At the transition-state theory on rev-vdW-DF2//r2SCAN+rVV10 level, the reaction Ru(chd)(CO)3 → Ru(chd)(CO)2* + CO (Ru(chd)(CO)3 = tricarbonyl(1,3-cyclohexadiene)ruthenium) on model SiOCH: methylated a-SiO2, 2.8 Si-CH3 nm⁻², 1.4 OH nm⁻² (1.45 nm² cell, gas at 10 Pa) (remark: this method missed its lab check on sticking probabilities; one patch of a glass that a learned potential made; the slab may have a lower form; with estimated vibrations) shows an Arrhenius activation energy at 250 °C, relative to the adsorbed state of 1.51 eV, a log10(k/s⁻¹) from the adsorbed state at 250 °C of -1.7, a lg(k_rev/s⁻¹), T = 250 °C of 10.6 and a log10 of the fraction of impinging molecules that react at 250 °C of -15.3.